1. the gas-phase dissociative ionization e⁻ + CoClBr2 → CoClBr + Br⁺ + 2 e⁻: ωB97M-V//ωB97X-D3(BJ) (remark: not checked against measurements) thermochemical threshold energy at 0 K 12.71 eV